At the r2SCAN+rVV10 level, Co1 Mo3 [Pm-3n] shows a magnetization M of 0.54 μB/atom.